Simulation summary

amorphous Al2O3 with 7.2 OH per nm², reaction Hf(MeCp)2Me2 → Hf(MeCp)2Me* + Me* (Hf(MeCp)2Me2 = dimethylbis(methylcyclopentadienyl)hafnium), 2.22 nm² cell, gas at 10 Pa | transition-state theory on ωB97M-V//r2SCAN+rVV10 (remark: r2SCAN+rVV10 missed its lab check on sticking probabilities; a lower path may exist; includes a surface proton's move; one patch of a glass that a learned potential made; the product can fall back, so it assumes a further step that takes 1 s; the slab has a lower form; with estimated vibrations) | log10(net TOF / s⁻¹) at 150 °C, without competing reactions: -10.0 | log10(net TOF / s⁻¹) at 250 °C, without competing reactions: -11.2 | log10(net TOF / s⁻¹) at 350 °C, without competing reactions: -12.0 | log10(net TOF / s⁻¹) at 450 °C, without competing reactions: -12.6
Lu8Te (space group P-62m), r2SCAN structure | HSE06 | ρλ along the a axis at constant λ: 48.8 ×10⁻¹⁶ Ω m² | ρλ along the c axis at constant λ: 10.8 ×10⁻¹⁶ Ω m² | resistivity × mean free path (constant MFP, based on direction-averaged conductivity): 22.4 ×10⁻¹⁶ Ω m²
β-Ga2O3(010) prehydroxylated to 5.8 terminal and 5.8 bridging OH per nm² and then modified by exchanging 2.9 OH per nm² for Cl, 1.37 nm² cell | r2SCAN+rVV10 (remark: from a provisional projection) | ⟨ICOHP⟩ of intact Ga–O back bonds, before modification, surface Ga sites taking up 1 added Cl: -4.82 eV | mean ICOHP of the intact Ga–O back bonds after modification, for surface Ga bonded to 1 added Cl: -4.77 eV
N dangling bond (backed by two Si) near the interface of Si3N4 on the polar faces of Al0.25Ga0.75N, 1.8 Å into the amorphous Si3N4 from interface 2, the N face, (000-1), of Al0.25Ga0.75N against Si3N4, total charge 0, reaction: among the atoms of N• + H2, a step that breaks N-H and N-H and forms N-Si, N-H and Si-H | HSE06 (remark: one path at one site in one model; the dangling bond's spin starts on another atom; the products have a lower arrangement; not checked against measurements) | final-state energy on the reaction path, measured from the unreacted neutral dangling bond and isolated H2: -0.23 eV
an isolated pair of neutral Mg and S atoms, lowest electronic state found, spin-unrestricted | scalar-relativistic MP2 (remark: unlike r2SCAN's) | net number of unpaired spins at a separation of 0.125 Å: 2 | net number of unpaired spins at a separation of 0.15 Å: 2 | net number of unpaired spins at a separation of 0.3 Å: 2
melt-quenched amorphous InGaZnO4 (quench rate 270 K/ps), Zn atom (with a share of the trapped electrons; neighbours O at 1.84 and 1.98 Å; nearest metal Ga at 2.45 Å; 1.33 Å from the defect) at an O vacancy (charge 0; the missing O was bonded to 1 In, 1 Ga and 1 Zn; nearest metals Zn at 1.3 Å, Ga at 2.0 Å, In at 2.4 Å, Ga at 3.2 Å and Ga at 3.5 Å) | HSE06 ΔSCF on r2SCAN geometries (remark: not checked against measurements; a learned potential made the glass) | zinc 2p core-level binding energy minus its mean value in the film without defects: 0.24 eV
otherwise H-covered Si(001)-2×1, reaction Ge2H5* → GeH* + GeH4(g) (elimination from an adsorbed fragment; the group's GeH3 leaves with one of its own H atoms) at the two atoms of one dimer (Si-Ge2H5 and Si-H), 2.36 nm² cell | ωB97M-V//r2SCAN+rVV10 with a CCSD(T) cluster correction (remark: not checked against measurements; the saddle covers only part of the step) | activation barrier relative to the start of the reaction pathway: 1.64 eV | Eb,rev from an intermediate state: 0.16 eV | max(Ej − Ei) over all states i and later states j of the reaction path, including the desorbed state: 1.79 eV
amorphous In-Ga-Zn oxide (In:Ga:Zn = 2:1:1), O atom (bonded to 2 In, 1 Ga and 1 Zn at 1.89 to 2.35 Å), defect-free, quenched sample 6 | r2SCAN with semicore states (remark: such values missed their lab check; a learned potential made the glass) | ¹⁷O quadrupole coupling constant (C_Q): -2.90 MHz
α-cristobalite SiO2(101) with 4.9 OCH3 per nm², band of the umbrella of CH3 bonded to O (mixed with the antisymmetric deformation of CH3 bonded to O; 8 modes per cell), 1.6 nm² cell | rev-vdW-DF2 (remark: such values missed their lab check in r2SCAN+rVV10) | harmonic band position averaged over modes with intensities as weights: 1429 cm⁻¹
a-In–Ga–Zn–O with cation ratio In:Ga:Zn = 1:2:1, Zn atom (bonded to 5 O at 1.97 to 2.28 Å), defect-free, quenched sample 2 | LAK on r2SCAN geometries (remark: such values missed their lab check; a learned potential made the glass) | electric quadrupole interaction constant C_Q(⁶⁷Zn): 23.0 MHz
PH2PH + H⁻ channel of DEA to gaseous P2H4, parent molecule: diphosphane | CCSD(T)//ωB97X-D3(BJ) (remark: not checked against measurements) | thermochemical reaction threshold ΔE(0 K): 2.59 eV
a-InGaO (In:Ga = 1:5), Ga atom (bonded to 5 O; 1.98 Å from the defect) at an O vacancy (charge +2; the missing O was bonded to 3 Ga; nearest metals Ga at 2.0 Å, Ga at 2.1 Å, Ga at 2.5 Å, In at 3.0 Å and Ga at 3.3 Å) | LAK on r2SCAN geometries (remark: such values missed their lab check; a learned potential made the glass) | ⁷¹Ga quadrupolar coupling constant C_Q: -24.3 MHz
amorphous In2O3, In atom (bonded to 5 O; 3.37 Å from the defect) at an O vacancy (charge +2; the missing O was bonded to 3 In; nearest metals In at 2.1 Å, In at 2.5 Å, In at 3.3 Å, In at 3.4 Å and In at 3.5 Å) | LAK on r2SCAN geometries (remark: such values missed their lab check, which had only other elements; a learned potential made the glass; includes a lasting rearrangement of the glass) | QCC C_Q for In-115: 288 MHz
AlIr (space group Pm-3m), free-standing [111] nanowire (d = 0.96 nm), 28 atoms per repeat, as Al14Ir14 | r²SCAN (remark: not checked against measurements; magnetic here, unlike the bulk, perhaps spuriously) | excess energy with respect to bulk at 0 K: 0.911 eV atom⁻¹ | excess energy per unit nominal surface area at 0 K: 2.61 J m-2
gas-phase reaction GeCl3(OEt) → GeHCl3 + MeCHO | CCSD(T)//PBE0-D3(BJ) (remark: not checked against measurements) | enthalpy change of the reaction at 298 K: 102.9 kJ mol⁻¹
polar o-ZrO2 with 6.25% of the cations replaced by Ce, (001) film at -1% biaxial strain, one quasi-random Zr30Ce2O64 cell | PBEsol (remark: not checked against measurements) | lattice constant a: 5.221 Å | b: 5.026 Å | unit-cell parameter c: 5.134 Å